DFT results

[PBEsol] PtAuAg2 in R-3m, uniaxially strained by -2.4% along [0001]: near-Fermi-level density of states (DOS, window half-width ≈ 0.2 eV) = 0.343 states/eV per atom, mean Fermi speed = 9.434 10⁵ m/s, σ (uniaxial, tension positive) = -4.339 GPa
[HSE06] Pd3In2Sn3 in R-3m, 20 GPa: near-Fermi-level density of states (DOS, window half-width ≈ 0.2 eV) = 0.315 states/eV per atom